Simulation summary

N4NbSc2Ta (#187), (11-20) surface plane, 6.2 Å film; PBE; vacuum work function 3.34 eV
SiTi (#65), (010) surface plane, 16.4 Å film; LDA; vacuum work function 3.84 eV
orthorhombic PdSi, (001) surface plane, 18.3 Å film; PBEsol; vacuum work function 4.65 eV
Ti2Sn2S4TeSe3, sheet; PW91 (remark: doubtful); vacuum work function 5.87 eV
B1 OZn, (110) surface plane, 10.7 Å film; PBE; vacuum work function 5.12 eV; vs expt.: OZn (P63mc): work function 4.6 eV (catalyst support, n-type)
NbTa (#65), (100) surface plane, 9.8 Å film; AM05; vacuum work function 2.99 eV
AgInSn (#38), (010) surface plane, 3.5 Å film; PBE; vacuum work function 4.03 eV
MoSn2 (#180), (0001) surface plane, 4.9 Å film; PBEsol; vacuum work function 4.32 eV
C5Ti2Zr3 (#12), (010) surface plane, 9.2 Å film; PBE; vacuum work function 4.01 eV
BiCaFS2, bromine at the sulfur position (4-fold site) in a sheet, 25% Br; PBE+D3(BJ) (remark: doubtful); vacuum work function 5.71 eV
SnSi3C4 (P3m1), (11-20) surface, 4.8 Å film; LDA; vacuum work function 5.11 eV
AgLi, (110) thin film, about 11 Å thick; PBEsol; vacuum work function 3.52 eV
AgAl (#187), (11-20) surface plane, 8.9 Å film; LDA; vacuum work function 4.34 eV
hexagonal close-packed Ti, (11-20) surface plane, 5.9 Å film; PBEsol; vacuum work function 2.46 eV; vs expt.: Ti (P63/mmc): work function 4.33 eV (approximate)
C2HfSi, (11-20) thin film, about 10 Å thick (on the ordered crystal's own axes), with Ta for the outermost Hf; PBEsol; vacuum work function 3.90 eV
GeS2Se4Sn3Te2, freestanding sheet; r2SCAN (remark: doubtful); vacuum work function 5.09 eV
ReW3 (#71), (010) surface plane, 4.4 Å film; PBEsol; vacuum work function 4.69 eV
NiSi (#59), (100) surface plane, 10.4 Å film; PBE; vacuum work function 4.71 eV; vs expt.: NiSi (Pnma): work function 4.84 eV
HfO4Ta (#123), (101) surface plane, 11.5 Å film; PBEsol; vacuum work function 3.26 eV
BaCuO3Sr (#59), (100) surface plane, 7.4 Å film; HSE06 (remark: doubtful: this k-mesh is coarse for a metal); vacuum work function 2.32 eV
Cu, (001) surface plane, 7.2 Å film; PBE; vacuum work function 4.52 eV; vs expt.: work function 4.6 eV (single crystal, (001) face)
Ni4VZr (#12), (100) surface plane, 15.5 Å film; LDA; vacuum work function 4.93 eV
Ge2NiPd (#25), (110) surface plane, 7.3 Å film; PBE; vacuum work function 4.64 eV
EuS (Fm-3m), (001) surface, 11.4 Å film; PBEsol; vacuum work function 2.60 eV; vs expt.: EuS (cubic, Fm-3m): work function 3.3 eV
FeB-type HfSi, (100) surface plane, 3.4 Å film; PBEsol; vacuum work function 3.25 eV
PtNiCu2 (C2/m), (010) surface, 6.6 Å film; optB88-vdW; vacuum work function 4.72 eV
Au, (111) thin film, about 12 Å thick; PBE; vacuum work function 5.14 eV
MgSb2Sn (#160), (11-20) surface plane, 6.9 Å film; PBEsol; vacuum work function 4.82 eV
TaW, (100) thin film, about 11 Å thick, with Nb for the outermost W; rev-vdW-DF2; vacuum work function 4.05 eV
rhombohedral Sb (#166), (0001) surface plane, 14.7 Å film; PBEsol (remark: doubtful: the k-mesh, or the interpolation on it, may be too coarse); vacuum work function 4.25 eV; vs expt.: Sb (R-3m): work function 4.7 eV
Pb3Si2C3 (P3m1), sheet, 2 layers; rev-vdW-DF2 (remark: doubtful); vacuum work function 4.14 eV
TaB (Fm-3m), (001) surface, 11.5 Å film; PBE; vacuum work function 4.93 eV; vs expt.: TaB (Cmcm): work function 2.9 eV